First-principles data

Compound, Symmetry, System, Method, Remark, Result
ordered PtS0.5Se1.5, -, "neutral Pt on the Se site (site 1 of 2) in a sheet, supercell size: 24 atoms", rVV10, -, ionization potential 5.88 eV
ordered Mn2Ga0.5Al2.5, C2/m, -, MACE-MPA-0 (machine-learned potential), -, lowest optical phonon at the zone centre (negative if imaginary) 103.5 cm⁻¹
Sr2Cu4Ga3Sn, P-4m2, "neutral Ga vacancy (4-fold site), 30-atom cell, from the pure elements", hybrid DFT (HSE06), doubtful: it includes the strain energy of another functional's geometry, defect formation energy 1.00 eV
FeCuPd8Pt, Cm, -, AM05, -, density of states within about 0.4 eV of the Fermi level 1.136 states/eV per atom; spin polarisation near the Fermi level -12.25 %; largest spin moment on one atom 3.275 μB
GeSi3C, R3m, -, DFT (r2SCAN), -, density of states within about 0.4 eV of the Fermi level 0.089 states/eV per atom
HfGa2-type TiAl2, -, "(001)-oriented surface, slab thickness = 6.0 Å", PET-MAD-S 1.6 (machine-learned potential), -, surface energy 1.71 J/m²
LaSeO3F, P2_1/m, "(010)-oriented surface, slab thickness = 14.7 Å", vdW-DF3-opt2, doubtful: it includes the strain energy of another functional's geometry, surface energy 0.44 J/m²
BaGaTaO5, C2/c, "(010)-oriented surface, slab thickness = 9.4 Å", DFT (PBEsol), -, ionization potential 5.21 eV
PdSiS3, C2/m, "Bi atom occupying a Pd lattice site, sublattice concentration 1/6", r²SCAN+rVV10, -, lattice constant b 3.437 Å; lattice constant c 9.147 Å; mean distance from the doped site to its 4 nearest neighbours 2.693 Å; change in volume per atom 2.436 %
Cu2MoSe4, I-42m, "sheet, 3 layers thick", r²SCAN+rVV10, -, ionization potential 5.47 eV
fluorite-type platinum dialuminide, Fm-3m, "As atom occupying a Pt lattice site, sublattice concentration 1/16", SG4, -, density of states within about 0.4 eV of the Fermi level 0.363 states/eV per atom
In2AsBi, I-42d, -, SevenNet-l3i5 (machine-learned potential), -, shear modulus (Hill average) 13.81 GPa; Young's modulus (Hill average) 37.71 GPa; elastic constant C11 61.33 GPa; elastic constant C12 42.05 GPa; elastic constant C13 38.90 GPa; elastic constant C33 56.88 GPa
PtAuCuIn, I-4m2, "(100)-oriented surface, slab thickness = 4.0 Å", hybrid DFT (HSE06), -, calculated band gap 0.00 eV
VMoSn3Te10, Cm, -, hybrid DFT (HSE06), -, calculated band gap 0.00 eV
zirconium trialuminide (ZrAl3), C2/m, "neutral Zr on the Al site (site 3 of 3), 32-atom supercell, Al-rich conditions", DFT (r2SCAN), -, defect formation energy 2.79 eV
Sr3Ca15Bi2Te16, C2/m, middle pair, hybrid DFT (HSE06), "doubtful: a missing or small moment may come from starting with too little spin, or none", calculated widest gap near the Fermi level 1.667 eV; calculated gap between filled and empty levels 0.000 eV
V2N, P42/mnm, -, DFT (PBEsol), -, volume 10.4 Å³ per atom
BaCu2Al, -, "(11-20) film, thickness t ≈ 13 Å (ordered-cell indices)", WC, doubtful, density of states within about 0.2 eV of the Fermi level 0.759 states/eV per atom
ordered MgS0.25Te0.75, Pmn2_1, "Cl atom occupying a S lattice site, sublattice concentration 1/4", DFT (PBEsol), -, substitution energy 1.59 eV
HfNb2Sn, P21/m, "(100) surface, 4.2 Å film", DFT (r2SCAN), -, density of states within about 0.2 eV of the Fermi level 1.197 states/eV per atom
BaSi2, P6/mmm, "(10-11) surface, 14.5 Å film", r²SCAN+SOC, -, density of states within about 0.2 eV of the Fermi level 0.376 states/eV per atom
MgCu2SnSe4, I-4, "S substituting for Se, 1 in 16", hybrid DFT (HSE06), -, calculated widest gap near the Fermi level 1.127 eV; calculated gap between filled and empty levels 1.127 eV
ordered Ta0.6Nb0.4, I4/mmm, "neutral Nb vacancy, supercell size: 25 atoms", PBEsol+DMFT, -, largest lasting moment of a d shell in the paramagnet 0.159 μB; largest instantaneous moment of a d shell 1.739 μB
cadmium diarsenide (CdAs2), P2_1/c, "(100)-oriented surface, slab thickness = 9.6 Å", DFT (LDA), -, electron affinity 3.90 eV